Simulation summary

[rev-vdW-DF2] RuZr₅Sb₃ (P6₃/mcm), substitutional germanium impurity at the antimony site, substituted fraction x = 1/12 (remark: doubtful: it includes the strain energy of another functional's geometry): substitution energy = -0.27 eV
[HSE06+D3(BJ)] V₂PtTe₆ (C2/m): density of states within about 0.2 eV of the Fermi level = 0.334 states/eV per atom, spin polarisation near the Fermi level = 10.93 %, largest spin moment on one atom = 2.080 μB
[hybrid DFT (HSE06)] AuPd₂AgO₄ (P2/m), neutral palladium vacancy defect (4-fold site), 24-atom simulation cell, with respect to the elemental phases (remark: doubtful: it includes the strain energy of another functional's geometry): formation energy = 3.88 eV
[BEEF-vdW] Mg2SiO4 (Fd-3m), Pb substituting for Mg, 1 in 8 (remark: doubtful: it includes the strain energy of another functional's geometry): substitution energy = 6.66 eV
[DFT (PBEsol)] Fe₄Mo (I4/m): density of states within about 0.2 eV of the Fermi level = 0.731 states/eV per atom, spin polarisation near the Fermi level = 9.03 %, shear modulus (Hill average) = 97.83 GPa, Young's modulus (Hill average) = 257.2 GPa, elastic constant C11 = 351.5 GPa, elastic constant C12 = 146.9 GPa
[DFT (r2SCAN)] VGe2 (I4/mmm), (100) surface, 6.5 Å film: density of states within about 0.2 eV of the Fermi level = 0.639 states/eV per atom
[hybrid DFT (HSE06)] InZnAg₅ (P4/mmm), substitutional silicon impurity at the indium site, substituted fraction x = 1/4: density of states within about 0.4 eV of the Fermi level = 0.289 states/eV per atom
[DFT (PBEsol)] GeSi₂ (P4̄m2), neutral silicon vacancy defect (site 2 of 5), 48-atom supercell, Si-rich conditions: formation energy = 2.78 eV